DFT results

| Formula | Case | Method | Remark | Gibbs free energy increase at 25 °C between the two points that define the ωB97M-V barrier [kJ mol⁻¹] |
|---|---|---|---|---|
| the aqueous cleavage of the Si-F bond of Si(SiH3)3-F (a cluster model of silicon after a halogen's etch) by water | 4 further explicit waters, in pure water, associative path | B3LYP-D4/C-PCM | this method missed its lab check | 83.4 |
| aqueous-phase scission of the molybdenum–oxygen bond in MoO2(OH)-OMoO2OH (a molecular model for MoO3) by the HF2⁻ ion | 3 additional explicit water molecules, 1 M etchant, pathway in which the metal first binds the incoming group | B3LYP-D4/C-PCM | this method missed its lab check; a lower path may exist; the metal has fewer neighbors than in many solids, so may react far more easily than its film; the metal may hold too few waters; ωB97M-V's barriers on metals are below measured ones; forms with a further bridge, which can be much lower, were left out | 0.0 |